DFT results

compound & system & functional & remark & mean ΔE$_{rxn}$ from zero up to this coverage [eV] \\
\hline
Br adsorbed on clean Ag(111), coverage 13.9 nm⁻² & reaction Br(g) → Br(surface), 0.86 nm^2 surface supercell & RPBE//r²SCAN+rVV10 & r2SCAN+rVV10 missed its lab check; a rebuilt layer, which a real surface needn't reach & -1.90 \\
initially unpassivated GaAs(110) with fluorine adsorbed to an areal density of 1.5 atoms/nm² & reaction 1/2 F2(g) → F(surface), 1.35 nm^2 surface supercell & rev-vdW-DF2//r²SCAN+rVV10 & r2SCAN+rVV10 missed its lab check on metals; a rebuilt layer, which a real surface needn't reach & -3.11 \\
4H-SiC(000-1), with one H on each top C atom, after adsorbing 6.1 HF per nm² & reaction HF(g) → HF(surface, split or whole), 0.98 nm² cell & (RPA+rSE)@PBEsol//r²SCAN+rVV10 & r2SCAN+rVV10 missed its lab check on metals; a rebuilt layer, which a real surface needn't reach; on the hexagonally stacked one of this polytype's two terraces & -1.31 \\
initially bare NiSi(010), in the setting Pnma, whose b is the shortest axis, after adsorbing 7.1 O per nm² & reaction O(g) → O(surface), 1.13 nm² cell & RPBE//r²SCAN+rVV10 & not checked against measurements; a rebuilt layer, which a real surface needn't reach; the starting surface has a lower form & -6.22 \\
diamond(111), with one H on each top C atom, after replacing 1.1 H per nm² by Cl & reaction H(surface) + 1/2 Cl2(g) → Cl(surface) + 1/2 H2(g), 0.88 nm² cell & HSE06//r²SCAN+rVV10 & r2SCAN+rVV10 missed its lab check on metals & -0.08 \\
restructured clean m-ZrO$_{2}$(001) after substituting 2 F for each of 11.2 O atoms per nm² & reaction O(surface) + F2(g) → 2 F(surface) + 1/2 O2(g), 1.07 nm^2 surface supercell & rev-vdW-DF2//r²SCAN+rVV10 & not checked against measurements; a rebuilt layer, which a real surface needn't reach & -4.72 \\